Relaxed structures from a DFT study of C on As's site at the Al core of the 90° Shockley partial in AlAs (F-43m)

They can include metastable forms and reference structures, such as a clean host or a free molecule. Learned potentials proposed many of the starting structures, and made any amorphous part.

The defect in the dipole's cell (Al288As287C, charge -1), relaxed in r2SCAN:
576
Lattice="19.6482 -19.728 0.0167 22.0094 19.728 -0.0284 0 0 16.0645" pbc="T T T"
As 15.689 -13.564 0.022
Al 18.013 -12.742 0.017
As 10.994 -10.276 0.029
As 17.983 -10.275 0.016
Al 20.306 -9.457 0.01
Al 13.328 -9.439 0.009
As 20.341 -6.993 0.013
Al 29.49 -6.276 0.016
Al 15.719 -6.153 0.009
Al 22.663 -6.168 0.006
Al 8.609 -6.128 0.013
As 29.517 -3.856 0.006
As 15.85 -3.691 0.006
As 22.791 -3.705 0.003
As 36.232 -3.724 0.049
Al 3.835 -2.857 0.008
Al 18.214 -2.87 0.007
As 3.533 -0.401 0.012
As 18.561 -0.424 -0.005
As 38.194 -0.418 0
Al 7.943 0.511 0.027
As 35.478 2.831 0.026
As 21.193 2.873 -0.003
Al 23.535 3.703 -0.007
Al 37.795 3.692 0.005
Al 16.672 3.771 0.002
As 30.668 6.085 0.028
As 16.751 6.21 0.009
As 23.64 6.166 -0.002
Al 12.16 7.005 -0.005
Al 19.051 7.015 0.002
Al 25.978 6.973 0.001
Al 33 6.952 0.016
As 12.158 9.437 -0.01
As 26.006 9.445 0
As 19.066 9.467 0.006
Al 14.455 10.25 0.025
Al 21.37 10.292 -0.003
Al 28.334 10.268 0.01
As 28.304 12.743 -0.004
As 21.329 12.751 -0.005
Al 16.693 13.555 0.017
Al 23.638 13.574 -0.009
As 23.534 16.035 -0.021
Al 18.852 16.858 0
Al 31.769 -2.956 0.113
As 31.459 -0.588 0.103
Al 35.813 0.352 0.106
Al 30.672 3.58 0.069
As 14.417 12.692 0.057
Al 13.981 0.633 0.281
Al 11.679 0.627 1.463
As 12.272 -3.596 1.893
Al 24.373 0.41 1.93
Al 6.502 3.763 1.932
As 17.012 -16.846 2.021
Al 19.324 -16.024 2.009
As 19.195 -13.564 2.017
As 26.08 -13.526 1.987
Al 14.487 -12.77 2.032
Al 21.504 -12.748 2.008
As 14.482 -10.281 2.025
As 21.46 -10.289 2.012
As 28.345 -10.27 2
Al 16.819 -9.453 2.026
Al 23.771 -9.478 2.001
Al 30.661 -9.506 2.013
Al 9.829 -9.409 2.036
As 30.648 -7.082 2.009
As 16.856 -6.978 2.031
As 23.786 -7.018 2.009
As 9.839 -6.906 2.023
Al 19.197 -6.163 2.022
Al 26.091 -6.195 2.005
Al 12.195 -6.083 1.97
As 5.043 -3.668 2.028
As 19.326 -3.698 2.029
As 26.176 -3.739 2.002
Al 21.673 -2.867 2.009
Al 28.482 -2.931 2
Al 7.364 -2.786 2.05
Al 14.711 -2.821 2.001
As 28.819 -0.487 2.016
As 22.005 -0.414 1.995
Al 4.663 0.435 2.04
Al 17.544 0.416 2.041
Al 39.358 0.422 1.976
As 4.247 2.873 1.992
As 10.971 2.945 1.961
As 17.755 2.877 2.009
As 24.698 2.865 1.992
Al 27.084 3.647 1.988
Al 34.228 3.559 2.045
Al 20.066 3.709 2.008
Al 13.237 3.817 1.991
As 27.15 6.129 2.001
As 34.165 6.073 2.017
As 13.301 6.246 2.014
As 20.178 6.169 2.009
Al 29.501 6.934 2.036
Al 8.722 7.025 1.968
Al 15.609 7.011 2.018
Al 22.492 6.999 2.006
As 29.519 9.433 2.017
As 15.614 9.451 2.025
As 22.524 9.463 2.006
Al 17.908 10.279 2.013
Al 24.844 10.286 2.005
As 17.865 12.73 2.012
As 24.815 12.754 2.002
Al 20.156 13.564 2.003
Al 27.135 13.591 2.006
As 20.046 16.018 1.992
Al 22.332 16.855 1.984
As 22.047 19.313 1.958
Al 32.917 -6.205 2.08
As 32.869 -3.763 2.143
Al 35.109 -2.805 2.057
As 15.268 -0.421 2.082
As 34.587 -0.43 2.054
As 7.045 -0.329 2.134
As 31.811 2.735 2.116
Al 31.233 0.302 2.295
As 11.82 -0.403 3.73
Al 11.195 -2.772 3.95
Al 27.669 0.393 3.924
Al 35.921 0.381 3.876
As 20.464 -16.852 4.031
Al 22.76 -16.022 4.027
As 15.706 -13.559 4.033
As 22.645 -13.569 4.023
Al 18.028 -12.743 4.028
Al 24.941 -12.748 4.018
As 10.992 -10.279 4.039
As 17.993 -10.278 4.028
As 24.895 -10.299 4.019
Al 20.316 -9.462 4.024
Al 27.195 -9.49 4.012
Al 13.319 -9.413 4.025
As 27.188 -7.056 4.014
As 20.344 -7 4.026
As 13.338 -6.918 4.011
Al 29.504 -6.33 4.014
Al 22.666 -6.181 4.02
Al 15.698 -6.126 4.038
Al 8.681 -6.013 4.035
As 29.497 -3.921 3.988
As 22.779 -3.718 4.019
As 36.281 -3.734 4.021
As 8.712 -3.49 4.035
Al 3.795 -2.873 4.024
Al 18.184 -2.852 4.034
Al 25.098 -2.888 4.007
As 3.461 -0.42 3.993
As 25.36 -0.431 3.998
As 38.28 -0.412 3.997
Al 1.139 0.423 3.997
Al 20.904 0.422 4.032
As 28.217 2.822 4.029
As 35.516 2.846 4.032
As 14.323 2.87 3.98
As 21.197 2.877 4.016
As 7.562 3.025 3.999
Al 16.622 3.698 4.015
Al 23.539 3.703 3.999
Al 37.829 3.703 4.006
Al 9.857 3.806 3.981
As 9.865 6.244 3.971
As 16.723 6.156 4.021
As 23.649 6.171 4.009
Al 32.998 6.947 4.02
Al 12.163 7.032 4.017
Al 19.028 6.984 4.016
Al 25.986 6.988 4.003
As 19.053 9.44 4.015
As 12.158 9.463 4.018
As 26.025 9.466 4.009
Al 14.463 10.253 4.03
Al 21.357 10.274 4.014
Al 28.357 10.308 4.015
As 14.438 12.69 4.044
As 21.316 12.733 4.011
As 28.362 12.802 4.007
Al 16.716 13.547 4.021
Al 23.621 13.558 4.008
As 23.505 16.017 3.998
Al 18.894 16.859 4.004
As 15.798 -3.655 4.054
As 18.557 -0.407 4.096
Al 14.108 0.4 4.069
Al 30.652 3.572 4.104
As 30.66 6.076 4.065
Al 31.719 -3.034 4.19
Al 8.06 0.632 4.243
As 31.247 -0.623 4.713
Al 10.365 0.617 5.393
As 28.928 -0.616 5.761
As 34.915 -0.455 5.936
As 19.191 -13.563 6.043
As 26.077 -13.528 6.044
Al 14.525 -12.728 6.038
Al 21.503 -12.747 6.041
As 14.497 -10.252 6.031
As 21.459 -10.288 6.037
As 28.346 -10.27 6.022
Al 23.772 -9.478 6.038
Al 30.655 -9.49 6.042
Al 9.829 -9.409 6.044
Al 16.832 -9.444 6.034
As 30.651 -7.058 6.042
As 16.867 -6.978 6.033
As 23.786 -7.02 6.033
As 9.836 -6.908 6.043
Al 19.204 -6.164 6.033
Al 26.095 -6.212 6.026
Al 12.185 -6.067 6.036
As 26.172 -3.761 6.019
As 5.011 -3.702 6.025
As 19.329 -3.703 6.033
As 12.243 -3.576 6.044
Al 28.491 -3.03 5.985
Al 21.671 -2.871 6.026
Al 35.152 -2.919 6.028
Al 7.318 -2.803 6.025
As 21.996 -0.419 6.043
Al 4.478 0.424 6.04
Al 24.317 0.437 6.012
Al 39.381 0.43 5.997
As 4.233 2.88 6.03
As 10.976 2.944 5.955
As 17.725 2.872 6.037
As 24.672 2.886 6.019
Al 13.261 3.739 5.994
Al 20.051 3.698 6.024
Al 27.039 3.699 6.002
Al 34.315 3.682 6.041
As 13.294 6.186 6.008
As 20.168 6.161 6.025
As 27.134 6.166 6.022
As 34.21 6.155 6.029
Al 8.723 7.018 5.993
Al 15.594 6.991 6.026
Al 22.486 6.987 6.017
Al 29.485 6.966 6.043
As 15.607 9.437 6.034
As 22.517 9.451 6.021
As 29.513 9.454 6.029
Al 17.907 10.257 6.024
Al 24.837 10.27 6.017
As 17.871 12.706 6.018
As 24.801 12.735 6.014
Al 20.159 13.554 6.021
Al 27.119 13.567 6.009
As 20.052 16.011 6.013
Al 22.336 16.853 6.013
As 22.067 19.316 5.999
As 17.004 -16.844 6.054
Al 19.32 -16.023 6.055
Al 32.953 -6.276 6.083
As 32.927 -3.843 6.135
Al 14.656 -2.793 6.08
As 6.749 -0.402 6.054
Al 17.365 0.425 6.094
As 31.976 2.816 6.138
Al 6.501 3.757 6.07
As 14.977 -0.345 6.223
Al 32.666 0.428 6.403
As 10.196 -0.402 7.692
As 25.538 -0.416 7.943
Al 27.933 0.413 7.864
Al 35.982 0.386 7.937
As 17.986 -10.271 8.047
Al 20.31 -9.454 8.043
Al 27.217 -9.464 8.035
Al 13.325 -9.428 8.043
As 20.344 -6.99 8.044
As 27.236 -7.01 8.035
As 13.361 -6.945 8.028
Al 15.715 -6.151 8.044
Al 22.667 -6.165 8.036
Al 29.548 -6.219 8.046
As 29.615 -3.757 8.032
As 36.285 -3.788 8.029
As 15.84 -3.69 8.045
As 22.792 -3.701 8.032
Al 3.814 -2.873 8.044
Al 18.203 -2.87 8.047
Al 25.12 -2.864 8.015
Al 10.831 -2.778 7.951
As 38.299 -0.431 8.013
Al 20.87 0.424 8.036
Al 7.915 0.462 7.999
As 21.182 2.876 8.037
As 28.249 2.857 7.985
Al 23.523 3.71 8.027
Al 37.818 3.703 8.035
Al 9.864 3.776 7.959
Al 16.658 3.766 8.046
As 9.852 6.216 7.997
As 16.743 6.206 8.04
As 23.633 6.171 8.033
Al 12.155 6.991 8.012
Al 19.045 7.009 8.036
Al 25.969 6.981 8.034
Al 32.999 6.961 8.034
As 12.158 9.425 8.02
As 26 9.449 8.033
As 19.06 9.46 8.039
Al 14.46 10.226 8.049
Al 21.365 10.28 8.033
Al 28.329 10.27 8.038
As 21.322 12.738 8.033
As 28.299 12.741 8.025
Al 16.723 13.496 8.029
Al 23.629 13.559 8.027
As 23.518 16.017 8.023
Al 18.893 16.832 8.024
As 20.494 -16.846 8.071
Al 22.802 -16.019 8.083
As 15.694 -13.558 8.053
As 22.656 -13.565 8.053
Al 24.959 -12.753 8.072
Al 18.019 -12.738 8.051
As 10.993 -10.27 8.055
As 24.917 -10.292 8.051
Al 8.605 -6.122 8.052
As 8.511 -3.655 8.053
As 3.443 -0.425 8.076
As 18.539 -0.423 8.062
Al 1.122 0.423 8.065
As 35.497 2.83 8.055
As 7.611 2.91 8.103
As 14.362 3.022 8.05
Al 30.657 3.622 8.086
As 30.659 6.112 8.052
As 14.435 12.666 8.081
Al 31.939 -3.024 8.205
Al 13.945 0.626 8.312
As 32.505 -0.617 8.694
Al 11.589 0.692 9.37
As 34.767 -0.611 9.826
As 12.241 -3.546 9.924
As 28.821 -0.475 9.915
As 21.46 -10.281 10.049
As 28.342 -10.294 10.04
Al 23.769 -9.456 10.045
Al 30.652 -9.53 10.042
As 30.644 -7.101 10.041
As 23.793 -6.999 10.041
Al 26.103 -6.184 10.036
Al 12.187 -6.05 10.005
As 26.197 -3.724 10.023
Al 21.672 -2.865 10.038
Al 28.51 -2.935 10.027
Al 14.691 -2.828 10.037
As 22.011 -0.412 10.027
Al 24.374 0.423 9.97
Al 39.338 0.427 10.041
As 24.694 2.875 10.022
As 10.888 2.966 10.005
Al 27.074 3.665 10.026
Al 13.173 3.811 10.033
As 27.146 6.142 10.035
As 34.157 6.079 10.039
As 13.284 6.235 10.042
As 20.17 6.168 10.047
Al 8.712 6.995 10.021
Al 15.595 6.995 10.05
Al 22.488 6.996 10.045
As 29.517 9.446 10.047
As 22.52 9.46 10.045
Al 24.841 10.283 10.043
As 24.812 12.751 10.04
Al 20.153 13.549 10.044
Al 27.133 13.587 10.036
As 20.039 16.006 10.041
Al 22.325 16.846 10.03
As 22.016 19.303 10.036
As 17 -16.845 10.065
Al 19.31 -16.018 10.063
As 19.189 -13.559 10.057
As 26.099 -13.617 10.068
Al 14.485 -12.769 10.06
Al 21.5 -12.741 10.057
As 14.48 -10.281 10.054
Al 16.817 -9.454 10.057
Al 9.833 -9.411 10.065
As 16.857 -6.98 10.062
As 9.844 -6.911 10.051
Al 32.936 -6.317 10.131
Al 19.197 -6.164 10.053
As 5.037 -3.668 10.064
As 19.327 -3.7 10.059
Al 35.152 -3.042 10.054
Al 7.356 -2.796 10.104
As 15.191 -0.421 10.144
As 6.976 -0.317 10.12
Al 4.577 0.443 10.054
Al 17.491 0.417 10.099
As 31.77 2.783 10.138
As 4.34 2.894 10.075
As 17.742 2.874 10.052
Al 34.207 3.573 10.053
Al 20.058 3.707 10.05
Al 29.494 6.954 10.067
As 15.606 9.434 10.06
Al 17.902 10.262 10.052
As 17.861 12.714 10.056
As 32.899 -3.89 10.239
Al 6.688 3.646 10.329
Al 31.072 0.399 10.379
As 11.549 -0.327 11.784
Al 27.728 0.384 11.918
Al 24.955 -12.747 12.045
As 24.891 -10.298 12.05
Al 27.192 -9.494 12.043
As 27.185 -7.058 12.045
As 13.339 -6.911 12.034
Al 29.501 -6.334 12.046
Al 22.662 -6.17 12.048
As 29.496 -3.921 12.018
As 22.785 -3.71 12.042
Al 25.107 -2.881 12.03
Al 11.159 -2.769 11.997
As 25.404 -0.426 12.008
As 38.126 -0.425 11.983
Al 35.738 0.403 11.996
Al 7.51 1.091 12.03
As 28.224 2.823 12.049
As 14.284 2.876 12.012
As 21.203 2.874 12.049
As 35.464 2.855 12.048
C 7.602 3.022 12.019
Al 9.499 3.64 11.961
Al 23.545 3.7 12.041
Al 37.804 3.69 12.035
As 9.819 6.11 12.008
As 23.651 6.168 12.045
Al 12.109 6.965 12.04
Al 25.988 6.983 12.048
As 12.128 9.407 12.047
As 26.025 9.462 12.046
As 28.357 12.796 12.04
Al 23.621 13.558 12.046
As 23.503 16.016 12.041
Al 18.865 16.848 12.04
As 20.463 -16.856 12.069
Al 22.763 -16.037 12.059
As 15.686 -13.571 12.065
As 22.651 -13.576 12.057
Al 18.011 -12.747 12.062
As 10.995 -10.278 12.069
As 17.984 -10.282 12.06
Al 20.307 -9.461 12.055
Al 13.319 -9.409 12.054
As 20.344 -6.999 12.054
Al 15.701 -6.129 12.07
Al 8.68 -6.048 12.062
As 36.262 -3.763 12.104
As 15.8 -3.659 12.083
As 8.716 -3.529 12.053
Al 3.794 -2.873 12.062
Al 18.187 -2.857 12.066
As 3.465 -0.424 12.056
As 18.555 -0.411 12.124
Al 1.126 0.419 12.061
Al 13.981 0.42 12.091
Al 20.911 0.419 12.067
Al 30.638 3.622 12.146
Al 16.603 3.695 12.05
As 30.652 6.11 12.094
As 16.711 6.152 12.057
Al 19.02 6.982 12.055
Al 32.998 6.951 12.055
As 19.046 9.441 12.06
Al 14.443 10.196 12.074
Al 21.353 10.273 12.053
Al 28.356 10.302 12.053
As 14.432 12.63 12.11
As 21.313 12.733 12.054
Al 16.703 13.51 12.072
Al 31.717 -3.033 12.224
As 31.218 -0.619 12.618
Al 6.696 3.657 13.707
As 28.903 -0.634 13.792
Al 10.956 0.652 13.897
As 26.101 -13.613 14.021
As 28.341 -10.29 14.048
As 26.15 -3.764 14.044
Al 28.471 -3.05 14.028
Al 7.368 -2.788 14.009
As 6.979 -0.3 13.985
Al 39.262 0.412 14.031
Al 4.582 0.453 14.04
As 4.351 2.901 14.003
As 10.896 3.033 13.958
Al 13.243 3.773 14.016
As 13.282 6.205 14.043
Al 8.713 6.999 13.999
As 24.819 12.751 14.048
Al 27.14 13.588 14.045
Al 22.319 16.86 14.046
As 21.994 19.315 14.028
As 16.971 -16.853 14.078
Al 19.291 -16.033 14.072
As 19.176 -13.571 14.071
Al 21.49 -12.754 14.058
Al 14.52 -12.73 14.075
As 14.497 -10.254 14.059
As 21.447 -10.293 14.065
Al 23.756 -9.471 14.056
Al 30.646 -9.507 14.068
Al 9.833 -9.421 14.08
Al 16.831 -9.446 14.067
As 30.63 -7.079 14.075
As 16.871 -6.981 14.063
As 23.771 -7.016 14.058
As 9.841 -6.92 14.073
Al 32.925 -6.278 14.121
Al 19.207 -6.165 14.064
Al 26.08 -6.214 14.053
Al 12.19 -6.08 14.063
As 5.049 -3.665 14.055
As 19.34 -3.706 14.06
As 12.248 -3.582 14.065
Al 21.683 -2.871 14.057
Al 35.087 -2.916 14.099
Al 14.662 -2.8 14.108
As 34.822 -0.457 14.052
As 22.033 -0.423 14.062
Al 17.352 0.427 14.109
Al 24.369 0.42 14.052
As 31.959 2.842 14.135
As 17.728 2.871 14.059
As 24.688 2.874 14.052
Al 20.057 3.697 14.053
Al 27.059 3.669 14.055
Al 34.284 3.688 14.092
As 27.143 6.144 14.059
As 20.171 6.161 14.057
As 34.207 6.161 14.063
Al 15.593 6.99 14.066
Al 22.491 6.99 14.052
Al 29.489 6.961 14.094
As 15.602 9.432 14.083
As 29.515 9.45 14.066
As 22.525 9.456 14.055
Al 17.898 10.268 14.067
Al 24.847 10.28 14.053
As 17.857 12.72 14.081
Al 20.147 13.567 14.058
As 20.029 16.027 14.056
As 32.872 -3.852 14.183
As 14.936 -0.341 14.218
Al 32.549 0.431 14.35
As 10.211 -0.46 15.893
Al 28.04 0.344 15.949
As 7.616 2.939 15.943
Al 22.808 -16.031 16.033
Al 24.952 -12.767 16.023
As 24.899 -10.312 16.049
Al 10.866 -2.858 16.007
As 25.574 -0.424 15.998
Al 1.161 0.421 16.05
Al 20.894 0.419 16.048
As 28.272 2.814 16.032
As 14.375 3.03 16.049
Al 9.872 3.795 16.049
As 9.857 6.23 16.023
As 20.499 -16.852 16.058
As 22.652 -13.577 16.06
Al 27.195 -9.489 16.055
As 27.187 -7.05 16.062
As 13.368 -6.959 16.052
As 8.519 -3.656 16.064
Al 25.117 -2.859 16.055
